Computed values

Formula  Space group  Functional  Remark  Mixing energy relative to MgPb4Se3Te2 and MgSn4Se3Te2 in the Cm structure [meV atom⁻¹]
monoclinic MgSn3PbSe3Te2  Cm, No. 8  SevenNet-0 (machine-learned potential)  doubtful: the cell and its end members may not have kept one structure  -2.020
monoclinic MgSn2Pb2Se3Te2  Cm, No. 8  SevenNet-0 (machine-learned potential)  doubtful: the cell and its end members may not have kept one structure  -0.259